DFT (r2SCAN) predicts that HfTa₃Zn₈ [P3m1] has a mean density of states in a window of roughly ±0.4 eV centred on EF of 0.688 states/eV per atom.